First-principles data

Formula	Case	Method	Remark	Surface stress along the cell's 5.23 Å edge (positive if tensile) [N/m]	Surface stress perpendicular to the cell's 5.23 Å edge (positive if tensile) [N/m]	Magnitude of the shear surface stress along the cell's 5.23 Å edge [N/m]
a free-standing (100) film of 8 cation layers cut from monoclinic (P21/c) ZrO2	bare	r2SCAN+rVV10	not checked against measurements	0.70	-0.59	0.00